| crystal | case | method | remark | IAO partial charge on C in the ground state [e] |
|---|---|---|---|---|
| model 3 of a 4H-SiC slab with SiO2-covered polar surfaces | C atom (bonded to 1 F at 1.43 Å and 3 Si at 1.88 to 1.90 Å; bonded to the added F; 0.8 Å into the 4H-SiC from the interface at the C face (000-1) of 4H-SiC) at a C dangling bond (backed by three Si) with added F (charge -2; 0.1 Å into the 4H-SiC from the interface at the C face (000-1) of 4H-SiC) in a stack | HSE | one small model of the interface | -0.50 |
| bilayer of a-Al2O3 on top of a-InGaZn4O7 | added C atom (bonded to 1 H at 1.09 Å and 4 Zn at 1.92 to 2.05 Å; 2.0 Å into the amorphous InGaZn4O7 from the interface) at C on O's site with added H (charge -1; 1.6 Å into the amorphous InGaZn4O7 from the interface) in a stack | HSE | one small model of the interface; a lower structure may be missing | -1.86 |